Computed values

According to PBEsol+D3, germanium incorporated on the gallium sublattice (Ge_Ga) (next to 1 In and 3 Se) in In₄Ga₂TeSe₅ (P3m1) (1 of 6 replaced) (remark: doubtful) has a total spin magnetic moment of the cell of 0.250 μ_B and a maximum spin magnetic moment on a single atom of 0.031 μ_B. At the r²SCAN+rVV10 level, aluminum incorporated on the vanadium sublattice (Al_V) in tantalum vanadium oxide TaVO₅ (Pnma) (1 of 4 replaced) shows a total spin magnetic moment of the cell of 2 μ_B and a maximum spin magnetic moment on a single atom of 0.262 μ_B.